Computed values

Sr3Ga2O6 [I4/mmm, no. 139], (100) surface plane | r2SCAN meta-GGA | surface energy: 0.98 J/m^2
Ag2SnTeS2 [Cmc21], (010) surface | r²SCAN+rVV10 | surface energy: 0.35 J/m^2
Na4WO5 [P-1, no. 2] | r2SCAN meta-GGA | bulk elastic modulus: 70 GPa
MnCoAl2 [I4/mmm] | r2SCAN meta-GGA (remark: the magnetic order is undecided) | site magnetic moment (max.): 3.12 μ_B | magnetic polarization J: 0.00 T | Fermi-level spin polarization magnitude: 0.00 % | energy of the lowest non-ferromagnetic order relative to the ferromagnetic state: -46.1 meV per magnetic atom